Calculated properties

HSE06 predicts that the (100) surface of LaFeSi2 (Cmcm) (6.2 Å film) has a density of electronic states g(E) within roughly 0.2 eV on either side of the Fermi level of 0.373 states/eV per atom, a DOS spin polarization near EF of 2.39 % and a largest local spin magnetic moment μ_spin of 3.022 μ_B.